* bare Ru(0001), one impact of a neutral 15 eV Ar atom, incident along the normal, on a line that passes 0.77 Å from Ru at the top and 1.30 Å from Ru 2.0 Å below the top, slab at 0 K: r2SCAN molecular dynamics (remark: not checked against measurements; one trajectory, not a mean) final number of broken substrate bonds 0.00
* freestanding monolayer h-BN, one impact of a neutral 15 eV Ar atom, incident along the normal, on a line that passes 0.71 Å from B at the top and 0.73 Å from N at the top, slab at 0 K: r2SCAN molecular dynamics (remark: not checked against measurements; one trajectory, not a mean) final number of broken substrate bonds 0.00